Simulation summary

Q: What does r2SCAN+rVV10 give for gallium- and antimony-doped TiO2 anatase (2 Ga and 2 Sb in place of titanium in 8 formula units) (energetically preferred among sampled configurations, mechanically free, P2 structure) (remark: not checked against measurements)?
A: The lattice constant along the shortest axis is 3.818 Å, the intermediate lattice parameter is 3.818 Å, the maximum lattice parameter is 9.658 Å, the V/f.u. is 35.19 Å^3 and the Δr_max from ideal atomic positions is 0.10 Å.

Q: What does DD-r2SCAN give for osmium incorporated on the silicon sublattice in low quartz (SiO2) (ground-state configuration in each charge state) (remark: the spin is unsure; not checked against measurements)?
A: The E(+/0) - E_VBM is 4.60 eV, the pressure coefficient of the (+1/0) transition level relative to the valence band maximum is 25 meV/GPa and the pressure coefficient of the energy separation from the (+1/0) level up to the CBM is 104 meV/GPa.

Task: estimate the r2SCAN+rVV10 result for cation-codoped polar orthorhombic Hf0.5Zr0.5O2 containing Ge (6.25% of cation sites) and Ti (6.25% of cation sites) (σ = 0, Hf14Zr14Ge2Ti2O64 SQS (one configuration), monodomain, direction 1 = longest axis, direction 3 = +P defined from the fluorite structure) (remark: not checked against measurements; uncertain, as one strain is very soft; functionals disagree widely).
Answer: 33 component of the piezoelectric strain tensor d -3.2 pm/V

Q: What does DFT-r2SCAN give for an In atom (bonded to 6 O; 3.39 Å from the defect) at interstitial H (charge -1; as a hydroxyl; nearest metals In at 2.7 Å, In at 2.8 Å, In at 2.9 Å, Ga at 2.9 Å and Ga at 2.9 Å) in amorphous multicomponent oxide with In, Ga and Zn cations in a mole ratio of 2:1:1 (remark: not checked against measurements; a learned potential made the glass; metals trap two of the electrons, and in HSE06 such forms are almost never as stable as charge +1; includes a lasting rearrangement of the glass; without the cell's charged background, about 0.2 eV higher per unit of positive charge; with the core hole its sign may differ)?
A: The initial-state chemical shift of the In 1s binding energy from its mean in the defect-free film is -0.44 eV and the initial-state indium 1s core-electron binding energy minus that of the same atom without the defect is -0.07 eV.